DFT results

formula	symmetry	observed	functional	remark	result
Bi<sub>2</sub>O<sub>6</sub>C<sub>4</sub>	#12	-	rev-vdW-DF2	-	density 5.53 g cm⁻³; ΔE vs. competing phases 255 meV per atom
BeCaO<sub>2</sub>(110) surface	#19	-	r²SCAN	-	specific surface energy 0.86 J m⁻²
SbSe4I	C2/m	-	vdW-DF-cx	-	density 5.54 g cm⁻³; DOS(E<sub>F</sub>) 0.282 per eV per atom
CsP<sub>3</sub>O<sub>8</sub>	#2	-	r²SCAN	-	magnetization M 0.00 μ_B/atom
α-cristobalite SiO<sub>2</sub>	-	density 2.26 g/cm³ (cristobalite, X-ray density, phase in fly ash sintered at 1200 C, X-ray diffraction), cohesive energy 6.377 eV per atom (α-cristobalite, 0 K)	r²SCAN	-	density 2.32 g cm⁻³; ΔE vs. competing phases 7 meV per atom; cohesive energy 6.46 eV atom⁻¹
InAg<sub>2</sub>Mg	#225	-	r²SCAN	-	density 7.88 g cm⁻³; ΔE vs. competing phases -9 meV per atom; cohesive energy 2.62 eV atom⁻¹; DOS(E<sub>F</sub>) 0.20 per eV per atom
SrSc2O4	Cmcm	-	r²SCAN	-	theoretical direct band gap 3.41 eV
Ni<sub>4</sub>P<sub>3</sub>S<sub>5</sub>	#146	-	r²SCAN	the magnetic order is undecided	magnetization M 0.09 μ_B/atom
In<sub>7</sub>GeIrO<sub>8</sub>	#216	-	the Bethe-Salpeter equation for an X-ray absorption spectrum (on r2SCAN's bands)	at one of O's 2 sites	BSE-calculated cross-section σ at the first peak of the oxygen K-edge NEXAFS spectrum 1.78 Mb
MgAg<sub>2</sub>SiTe<sub>4</sub>	#121	-	G₀W₀@r2SCAN	-	electron complexity factor (G0W0) 0.9; G0W0 electron effective mass along the lightest direction 0.17 m0; m<sub>e</sub>* (G0W0, heaviest direction) 0.18 m0; assured electron Fermi-surface complexity factor N<sub>v</sub>*K* at the G₀W₀ level 0.9; assured electron density-of-states effective mass (G0W0) 0.16 m0
RhNaTe<sub>2</sub>	#164	-	r2SCAN+rVV10	-	magnetization M 0.00 μ_B/atom
Sc3Co4P4	Immm	-	PBEsol	-	E<sub>f</sub> -1.20 eV atom⁻¹